DFT results

Bi2O3 (Fd-3m); LDA; mean electron effective mass: 0.53 electron masses
Sc<sub>2</sub>H<sub>3</sub>Br<sub>3</sub> (R32); PBE+D3(BJ); formation energy: -1.13 eV per atom
anti-CdCl2-type Cs<sub>2</sub>O (R-3m), P = 4 GPa; PBEsol; mean electron effective mass: 0.33 electron masses
TaZrC<sub>2</sub> (R-3m); r2SCAN+SOC; volume: 12.0 Å³ per atom
RuHfSr<sub>2</sub>O<sub>6</sub> (C2/m); PBE; density of states within about 0.2 eV of the Fermi level: 0.285 states/eV per atom; spin polarisation near the Fermi level: -99.35 %; largest spin moment on one atom: 1.086 μB
Al4P3As (I-42m), +1% biaxial strain in the (001) plane; rSCAN (remark: doubtful); mean electron effective mass: 0.31 electron masses
Mn3Fe4Co (C2/m); PBE (remark: doubtful: it includes the strain energy of another functional's geometry); formation energy: 0.08 eV per atom
stishovite (SiO<sub>2</sub>); PW91 (remark: doubtful: it includes the strain energy of another functional's geometry); formation energy: -2.61 eV per atom [experimental value: formation enthalpy -874.4 kJ/mol (stishovite, 298 K)]